Calculated properties

When perovskite SrTiO3 with 1 Sn for Ti in 8 formula units (stress-free) is calculated with HSE06 on r2SCAN+rVV10 geometries (remark: not checked against measurements), the formation energy relative to 0.875 perovskite SrTiO3 + 0.125 perovskite SrSnO3 is 22.3 meV per formula unit.